Simulation summary

Crystal; Space group; System; Functional; Remark; Result
gas-phase ion-pair formation e⁻ + Ta(NtBu)(NH2) → Ta(NH2)⁻ + NtBu⁺ (rearranged) + e⁻; -; -; B2GP-PLYP-D3(BJ)//ωB97X-D3(BJ); "not checked against measurements; spin-contaminated"; reaction threshold energy from thermochemistry at 0 K 12.03 eV
Ni replacing Si at the (111) twin boundary in NiSi with the MnP structure; -; Γ = 1/1.14 nm⁻² (antisite atoms); GGA-PBEsol; "not checked against measurements; a lower, rearranged form isn't counted; the cut leaves faces that lie above the crystal's plain ones"; Rice-Wang strengthening energy per antisite atom (positive = strengthening, negative = embrittling), antisite atom remaining in its as-cleaved surface site 0.62 eV
Ni3Si; No. 221; Ni interstitial (Ni_i); r2SCAN + dilute-defect thermodynamics; "not checked against measurements; a host atom left its site as it relaxed; may not be converged with the cell's size"; E_f,eff (low T, stoichiometric composition) 3.90 eV
clean AlN(10-10) surface; -; "reaction Mg(C5H5)2(g) → MgC5H5* + C5H5* (dissociative adsorption; MgC5H5 goes to the N atom and C5H5 to the Al atom) at two bonded surface atoms (bare Al and bare N), 1.23 nm² simulation cell"; rev-vdW-DF2//r2SCAN+rVV10; "not checked against measurements; crowded by its periodic images"; E_ads before reaction (negative = bound) -3.23 eV
non-crystalline In–Ga–Zn oxide with [In]:[Ga]:[Zn] = 3:1:2; -; "Ga atom (bonded to 4 O; 3.93 Å from the defect) at an O vacancy (charge +2; the missing O was bonded to 2 In and 1 Ga; nearest metals Ga at 2.4 Å, In at 2.6 Å, Ga at 3.2 Å, In at 3.3 Å and Zn at 3.4 Å)"; r²SCAN; "not checked against measurements; a learned potential made the glass; without the cell's charged background, about 0.2 eV higher per unit of positive charge; with the core hole its sign may differ"; "Ga 1s BE shift (initial state only) vs. mean Ga BE of the defect-free film -0.15 eV; Ga 1s BE shift (initial state only, same atom, defective minus pristine) 0.03 eV"
Si3Ge (P-4m2) with Te on 2.08% of the Si sites (7.5×10²⁰ cm⁻³); -; ordered alloy, periodic array of neutral dopants, site beside 2 Si and 2 Ge, at the undoped r2SCAN lattice, site symmetry mm2, no spin-orbit coupling; r²SCAN; "not checked against measurements; another form is close in energy, and other methods may prefer it"; impurity scattering potential for electrons (rms matrix element times cell volume) at q = 0.57 Å⁻¹ and 0.21 eV from the conduction band edge 21 eV Å³
β-phase Si3N4(0001) with 6.0 NH2 and 6.0 NH per square nanometre and SF4 adsorbed on it; -; adsorbed as the whole molecule, 0.67 per square nanometre; ωB97M-V//r2SCAN+rVV10; not checked against measurements; adsorption energy, negative when adsorption is favourable -0.45 eV
C14 Laves phase Mg2Cu3Si; -; -; RPBE; not checked against measurements; "Fermi surface area (both spin channels included) 20.0 Å⁻²; average carrier speed at the Fermi level 8.30 ×10⁵ m/s; density of states at the Fermi level 0.230 states/(eV atom)"
clean Si(001)-(2×1); -; "reaction PH3(g) → PH2* + H* (dissociative adsorption; PH2 goes to the Si atom and H to the Ga atom) at the two atoms of one dimer (bare Si and bare Ga), 2.36 nm² simulation cell"; transition-state theory on r2SCAN+rVV10; "this method missed its lab check on barriers; the adsorbed state is at another site"; "common logarithm of the rate constant in s⁻¹ for the adsorbed reactant to cross the barrier at 400 °C 4.5; common logarithm of the rate constant in s⁻¹ for the adsorbed reactant to cross the barrier at 600 °C 6.4; common logarithm of the rate constant in s⁻¹ for the adsorbed reactant to cross the barrier at 800 °C 7.6; common logarithm of the rate constant in s⁻¹ for the adsorbed reactant to cross the barrier at 1000 °C 8.4"
reaction NH* → H* + N* on Si-terminated TiSi(210) (axes b < c < a); -; -; harmonic transition-state theory on r2SCAN+rVV10//rev-vdW-DF2; the same calculation in rev-vdW-DF2 missed its lab check on barriers; "base-10 logarithm of the forward reaction rate constant in s⁻¹ at 200 °C -2.7; base-10 logarithm of the forward reaction rate constant in s⁻¹ at 300 °C 0.1; base-10 logarithm of the forward reaction rate constant in s⁻¹ at 400 °C 2.1; log10(k_rev/s⁻¹) at 300 °C, per site at unit coverages 2.5"
conversion of surface-bound IrF5 and AlH3F into surface-bound IrHF5 and AlH2F on Ir(111); -; -; RPBE//rev-vdW-DF2; "this method puts whole depositions too far uphill; a bond is so stretched that an adsorbate may be little more than its pieces"; reaction energy with each species adsorbed separately 0.33 eV
bare Cu(111) versus amorphous HfO2 with 6.7 OH per nm²; -; "initial uptake of tetrakis(tert-butoxo)hafnium after the inhibitor 3-hexyne (100 Pa; a layer with a one-molecule gap in each cell wherever it stays), precursor at 10 Pa"; transition-state theory on optB88-vdW//r2SCAN+rVV10 (no better than guessing on published processes); "r2SCAN+rVV10 missed its lab check on sticking probabilities; first steps on ideal surfaces, not a film's selectivity; one patch of a glass that a learned potential made; this approach missed its lab check on selectivity; uptake on Cu(111) is rough"; log10(R_Cu(111)/R_HfO2) for uptake at 150 °C -0.5
amorphous SiO2 with 4.1 OH per nm²; -; "reaction O-[C3H9Si]* + InCp → O-In* + [C3H9Si]C5H5 (InCp = (cyclopentadienyl)indium) at a full inhibitor layer of (dimethylamino)trimethylsilane (bound by SiMe3(NMe2) + H* → SiC3H9* + C2H7N; 2.8 per nm²), 1.45 nm² cell, gas at 10 Pa"; transition-state theory on HSE06-D3(BJ)//r2SCAN+rVV10; "not checked against measurements; one patch of a glass that a learned potential made; the slab has a lower form; with estimated vibrations"; base-10 logarithm of the unimolecular rate constant from the adsorbed state in s⁻¹ at 250 °C -10.9
C2H6(ads) → C2H5(ads) + H(ads) on Si-terminated tetragonal MoSi2(112); -; -; harmonic transition-state theory on rev-vdW-DF2; this method missed its lab check on barriers; "base-10 logarithm of the forward reaction rate constant in s⁻¹ at 200 °C -1.5; base-10 logarithm of the forward reaction rate constant in s⁻¹ at 300 °C 0.7; base-10 logarithm of the forward reaction rate constant in s⁻¹ at 400 °C 2.3; log10(k_rev/s⁻¹) at 300 °C, per site at unit coverages -4.9; log10 of the reaction probability per incident gas molecule at 300 °C -11.3"
gas-phase dissociation InMe2(OH2) → InMe2 + H2O; -; -; ωB97M-V//ωB97X-D3(BJ); not checked against measurements; BDE at 0 K 0.30 eV
dissociative ionization of gas-phase ScOBr by electron impact to give ScBr⁺ + O + 2e⁻; -; -; B2GP-PLYP-D3(BJ)//ωB97X-D3(BJ); not checked against measurements; reaction threshold energy from thermochemistry at 0 K 13.71 eV